First-principles data

1. TaCo2 in Fd-3m, sodium incorporated on the cobalt sublattice, on 1 of 16 sublattice sites: r2SCAN (remark: doubtful: it includes the strain energy of another functional's geometry) energy of substitution 4.09 eV
2. NbWTe4 in Cm, #8: r2SCAN+D3(BJ) average DOS within approximately ±0.2 eV of the Fermi level 0.465 states/eV per atom